Q: What does PBEsol give for the band of the Si-O stretch of O bonded to In and Si (one mode per cell) at the reacting site after the step O-SiMe3* + InMe3 → O-InMe2* + SiMe4 (earlier: SiMe3(NMe2) binds at O-H and loses NMe2 as HNMe2) on hydroxylated α-cristobalite SiO2(101) (single silanols, 4.9 OH/nm²) (1.6 nm² cell) (remark: another conformer than in r2SCAN+rVV10; the product may have lower forms)?
A: The bond length averaged over the stretching bonds is 1.609 Å.